1. HfTi2C3 (P-3m1): DFT-HSE06 B0 203 GPa
2. BaSrTaNbO7 (P1): DFT-PBEsol (remark: doubtful: it relaxed to a cell whose proportions differ from the given one's by over 8%) B0 79 GPa
3. potassium tantalum oxide (Pm-3m), initially P4mm: DFT-PBEsol B0 204 GPa [measured: bulk modulus = 235 GPa (cubic perovskite, adiabatic)]
4. TbY2Si6 (R-3m): DFT-PBEsol (remark: not the ground state) B0 92 GPa
5. NbZrS2Te2 (Cm): HSE06+D3(BJ) B0 44 GPa
6. PtTeCl2 (P2_1/m): rVV10 B0 26 GPa
7. Hf3TiC4 (P4/mmm): DFT-PBEsol B0 249 GPa
8. Cd2CoSn (P6_3/mmc): DFT-PBEsol B0 99 GPa
9. MgTiIrAl (F-43m): PET-OMAD-S (machine-learned potential) B0 148 GPa
10. CrC4 (P4/mnc): DFT-PBEsol B0 107 GPa
11. CaMoB4 (P6/mmm): DFT-PBEsol B0 204 GPa
12. In2GaP3 (Cmc2_1): DFT-PBEsol B0 71 GPa